First-principles data

Compound	Symmetry	Case	Theory	Remark	Result
Ti2TaS5Se	P3m1	at 3 GPa	HSE06+D3(BJ)	-	DOS within ~0.2 eV of EF 0.228 states/eV per atom
Ti2Nb2N3	I4/mmm, #139	-	PET-OMat-S (machine-learned potential)	-	G_Hill 132.8 GPa; polycrystalline Young's modulus (Hill) 339.2 GPa; elastic constant C11 478.2 GPa; elastic constant C12 136.3 GPa; elastic constant C13 131.4 GPa; elastic constant C33 524.0 GPa
CdCu	P4/mmm	-	HISS+SOC	without LO-TO splitting	top zone-centre optical mode 164 cm^-1
AlZrSiN	P63mc	-	LDA	-	DOS within ~0.2 eV of EF 0.575 states/eV per atom
Ti2FeAl3	R-3m, #166	-	AM05	-	DOS within ~0.4 eV of EF 1.072 states/eV per atom; spin polarization around the Fermi energy -6.83 %; maximum site-projected spin moment 1.268 μB
BaScSiF	P4/nmm, #129	under biaxial strain of -1.5% in the (100) plane	PBEsol	without LO-TO splitting	top zone-centre optical mode 315 cm^-1
CuPt4	I4/m, #87	+1.6% equibiaxial strain in (001), other strain components zero	HSE06	-	softest optical mode frequency at q = 0 (negative if unstable) 99.74 cm^-1
Cs2PbF6	P-3m1, #164	-	LDA	-	volume 18 Å³/atom